Calculated properties

RPBE//rev-vdW-DF2 predicts that *WOCl3 → *WCl3 + *O on t-WSi2(112) (tetragonal phase, Si-terminated) (remark: the surface itself rearranges; the saddle has no imaginary mode on a rigid slab; further bonds break past the saddle) has an activation barrier relative to the adsorbed reactant of 0.21 eV.
r²SCAN+rVV10 predicts that a free-standing (001) film of 6 cation layers cut from β (C2/m) Ga2O3 (indexed on a 12.2 × 3.0 × 5.8 Å cell, 2×1 cell, with 2 × (O replaced by NH) on each face per 37 Å² cell) (remark: not checked against measurements) has a (d_1,2 − d_bulk)/d_bulk for cation planes numbered from the surface (mean over both sides of the slab) of 4.9 %, a (d_2,3 − d_bulk)/d_bulk for cation planes numbered from the surface (mean over both sides of the slab) of -0.7 % and a (d_3,4 − d_bulk)/d_bulk for cation planes numbered from the surface (mean over both sides of the slab) of -0.1 %.
ωB97X-D3(BJ) predicts that the gas-phase ligand exchange Ru(EtCp)2 + Al(CH3)3 → Ru(EtCp)(CH3) + Al(EtCp)(CH3)2 has a singlet TS entropy with respect to the isolated reactants (step 2 of 2, 298 K, 1 bar) of -196.0 J/(mol K) and a change in zero-point energy from the free reactants to the transition state of step 2 of 2 on the singlet surface of 4.2 kJ/mol.
r²SCAN with HSE06 band edges predicts that Ge on Cu's site in Cu2O (space group Pn-3m) (remark: spin-orbit coupling matters here, and is left out; the carriers probably lie mostly on the host's atoms) has a trap level E_t − E_v (1+/1−) of 1.35 eV and a trap depth E_c − E_t (1+/1−) of 0.68 eV.